Calculated properties

* ordered Fe5Ga0.5Al2.5 in C2, no. 5, V_Al^{×} (next to 8 Fe and 2 Ga), calculated in a cell of 32 atoms: SOGGA11 DOS within ~0.4 eV of E_F 0.923 states/eV per atom, spin polarization near E_F -27.49 %, total magnetization of the cell 37.64 μB, largest atomic spin magnetic moment 2.072 μB